Relaxed structures from a DFT study of the aqueous cleavage of the Si-N bond of Si(NH2)3-NHCH3 (a cluster model of SiCN) by water (helped by H3PO4); 3 further explicit waters

They can include metastable forms and fragments. Learned potentials proposed many of the starting structures.

An intermediate (1 C, 21 H, 4 N, 8 O, 1 P and 1 Si atoms, singlet), relaxed in B3LYP-D4 in a continuum of water:
36
pbc="F F F"
C 2.774 1.155 1.488
N 1.923 0.107 0.876
Si -0.034 0.155 0.776
N -0.073 1.769 1.906
N -1.956 0.241 0.558
N 0.129 1.383 -0.722
O -0.195 -0.711 2.245
O -1.277 -2.789 -1.656
P -0.161 -1.753 -1.73
O 1.179 -2.338 -2.171
O 0.057 -1.221 -0.228
O -0.548 -0.525 -2.575
O -2.886 0.676 -2.235
O -2.908 -2.523 0.417
O 3.05 -0.496 -1.74
H 2.621 2.11 0.967
H 3.831 0.873 1.397
H 2.53 1.272 2.552
H 2.106 -0.772 1.369
H 0.243 1.543 2.854
H 0.502 2.554 1.585
H -2.456 0.788 1.264
H -2.3 0.563 -0.364
H 1.054 1.808 -0.831
H -0.066 0.832 -1.592
H -2.316 -0.729 0.644
H -2.577 -3.103 1.118
H -0.538 2.161 -0.706
H -1.015 2.157 2.017
H 2.282 -0.067 -0.083
H -2.051 0.159 -2.428
H -3.61 0.047 -2.367
H -2.287 -2.667 -0.358
H -0.306 -1.662 2.109
H 2.909 0.201 -2.397
H 2.369 -1.2 -1.959
